Computed values

wurtzite AlN (P63mc, no. 186), Al monovacancy (V_Al), charge -1, spin 1, about Cs symmetry, nucleus: N with 4 Al at 1.88 to 1.90 Å, 2.91 Å from the atom with the most spin, mean of 2 alike / DD-PBE0 on HSE06 geometries / isotropic ¹⁴N hyperfine coupling a 1.69 MHz / axial ¹⁴N hyperfine coupling b (A∥ = a + 2b) 1.06 MHz / quadrupole coupling eQVzz/h of ¹⁴N -0.06 MHz / net spin on the atom (in its Voronoi cell) 0.035 electrons
β-Si3N4 (P63/m, no. 176), Si monovacancy (V_Si), charge 0, spin 1, about Cs symmetry, nucleus: N with 3 Si at 1.74 Å, 2.79 Å from the atom with the most spin, mean of 2 alike / HSE06 / isotropic ¹⁴N hyperfine coupling a 2.12 MHz / axial ¹⁴N hyperfine coupling b (A∥ = a + 2b) 0.86 MHz / quadrupole coupling eQVzz/h of ¹⁴N -2.28 MHz / field-gradient asymmetry η 0.06 / net spin on the atom (in its Voronoi cell) 0.029 electrons / net s spin on the atom (in its PAW sphere) 0.002 electrons
hexagonal GaN, antisite Ga on the N sublattice (Ga_N), charge -1, spin 1/2, about Cs symmetry, nucleus: N with 4 Ga at 1.92 to 1.96 Å, 3.28 Å from the atom with the most spin, mean of 4 alike / PBEsol on HSE06 geometries / isotropic ¹⁴N hyperfine coupling a 15.5 MHz / axial ¹⁴N hyperfine coupling b (A∥ = a + 2b) 2.50 MHz / quadrupole coupling eQVzz/h of ¹⁴N -0.46 MHz / net spin on the atom (in its Voronoi cell) 0.054 electrons
Si2N2O (Cmc21), F on O's site next to a vacancy of Si, charge -2, spin 1/2, about C1 symmetry, nucleus: N with 2 Si at 1.62 Å, 3.11 Å from the atom with the most spin / HSE06 / isotropic ¹⁴N hyperfine coupling a 8.23 MHz / axial ¹⁴N hyperfine coupling b (A∥ = a + 2b) 1.61 MHz / net spin on the atom (in its Voronoi cell) 0.031 electrons / net s spin on the atom (in its PAW sphere) 0.003 electrons / net p spin on the atom (in its PAW sphere) 0.021 electrons